First-principles data

## ferroelectric orthorhombic hafnium oxide, silicon-hydrogen pair (Si_Hf–H_i), charge +1, C1 symmetry, local vibrational mode: the highest of 2, mainly a stretch of O-H
PBEsol at r²SCAN's lattice results
remark: rough, as the stretch pulls hard on its neighbours
mode frequency (harmonic): 3156 cm-1

## diamond cubic silicon (Fd-3m, #227), carbon-nitrogen pair (C_Si–N_i), charge +1, Cs symmetry, local vibrational mode: the 3rd highest of 5, mainly a stretch of Si-C
RPBE at r²SCAN's lattice results
harmonic wavenumber for a supercell of 64 lattice sites with single-k-point sampling: 698 cm-1

## θ-alumina, vacancy-hydrogen pair (V_O–H_i), charge -1, at a 3-fold site of O, Cs symmetry, local vibrational mode: the 3rd highest of 3, a bend or wag of H across its bonds to Al and Al
r²SCAN results
mode frequency (harmonic): 1183 cm-1

## Q³ α-cristobalite SiO2(101) surface (4.9 SiOH nm⁻²), band of the torsion of NH2 bonded to Mo (one mode per cell) at the reacting site after the step O-MoCl4* + NH3 → O-MoCl3(NH2)* + HCl (earlier: MoCl5 binds at O-H and loses Cl as HCl), 1.6 nm² per periodic cell
PBEsol results
remark: such values missed their lab check in r2SCAN+rVV10; the product may have lower forms
harmonic normal-mode frequency: 480 cm-1

## 4H-silicon carbide (P63mc, #186), oxygen-oxygen pair (O_i–O_i), 4H polytype, charge 0, Cs symmetry, local vibrational mode: the highest of 4
RPBE at r²SCAN's lattice results
mode frequency (harmonic): 1133 cm-1

## (0001)-oriented β-Si3N4 with 6.0 NH2 and 6.0 NH surface species per nm², band of the symmetric N-H stretch of weakly hydrogen-bonded NH2 bonded to Si (4 modes per cell) at the reacting site before the step N-MoF5* + NH3 → N-MoF4(NH2)* + HF (earlier: MoF6 binds at N-H and loses F as HF; one surface proton had also moved), 1.5 nm² per periodic cell
PBEsol results
remark: such values missed their lab check in r2SCAN+rVV10
intensity-weighted band center in the harmonic approximation: 3408 cm-1

## wurtzite gallium nitride, silicon substitutional on gallium (Si_Ga), charge +1, C3v symmetry, local vibrational mode: the 3rd highest of 5, mainly a stretch of N-Si
HSE06 at r²SCAN's lattice results
remark: may lie within the host's longitudinal optical band
mode frequency (harmonic): 767 cm-1

## fully passivated Ge(100)-2×1 with one OH on each dimer atom along one side of the row and one H on each along the other, band of the skeletal bend at Hf bonded to three N and O (mixed with the torsion of CH3 bonded to N; skeletal bend at N bonded to two C and Hf; one mode per cell) at the reacting site after the step O-H* + Hf(NMe2)4 → O-Hf(NMe2)3* + HNMe2, 1.3 nm² per periodic cell
r²SCAN+rVV10 results
remark: the product may have lower forms
harmonic normal-mode frequency: 343 cm-1
harmonic wavenumber ν̃ of the deuterated analogue (D instead of H): 298 cm-1

## otherwise H-terminated Si0.25Ge0.75(001)-(2×1), band of the rock of SiH3 bonded to Si (mixed with the motion of the slab's own bonds; 4 modes per cell) at the reacting site after the step Si2H6(g) → SiH3* + SiH3* (at the two atoms of one dimer (bare Si and bare Si)), 2.5 nm² per periodic cell
PBEsol results
remark: the product may have lower forms
intensity-weighted band center in the harmonic approximation: 486 cm-1

## clean Si0.5Ge0.5(001)-2×1, band of the antisymmetric As-H stretch of AsH2 bonded to Si (one mode per cell) at the reacting site after the step AsH3(g) → AsH2* + H* (at the two atoms of one dimer (bare Si and bare Si)), 2.5 nm² cell
rev-vdW-DF2 results
remark: the product may have lower forms
harmonic normal-mode frequency: 2062 cm-1

## gaseous PdBr2, name: palladium dibromide
ωB97X-D3(BJ) results
harmonic frequency ω_1 (of 3 modes, lowest first): 81 cm-1
harmonic frequency ω_2 (of 3 modes, lowest first): 295 cm-1
harmonic frequency ω_3 (of 3 modes, lowest first): 301 cm-1

## gaseous MgClBr, name: bromochloromagnesium
ωB97X-D3(BJ) results
harmonic frequency ω_1 (of 4 modes, lowest first): 103 cm-1
harmonic frequency ω_2 (of 4 modes, lowest first): 104 cm-1
harmonic frequency ω_3 (of 4 modes, lowest first): 262 cm-1
harmonic frequency ω_4 (of 4 modes, lowest first): 594 cm-1

## bare AlN(10-10), band of the umbrella of CH3 bonded to N (mixed with the antisymmetric deformation of CH3 bonded to N; antisymmetric deformation of CH3 bonded to Si; the higher in wavenumber of 2 such; one mode per cell) at the reacting site after the step SiMe3(NMe2) → SiMe3* + NMe2*, 0.9 nm² per periodic cell
rev-vdW-DF2 results
remark: the product may have lower forms
harmonic normal-mode frequency: 1408 cm-1